Computed values

Mn<sub>2</sub>FeGe (#216), (110) slab, 8.0 Å film by HISS (remark: doubtful) => work function φ 4.41 eV
La<sub>2</sub>Al<sub>2</sub>Ge (#63), (100) slab, 4.1 Å film by DFT (r2SCAN) (remark: doubtful: the cells may differ in a second way, such as a distortion that only some of them made, so their differences needn't come from the stated change) => slab thickness d between the centres of the outermost atoms 2.699 angstrom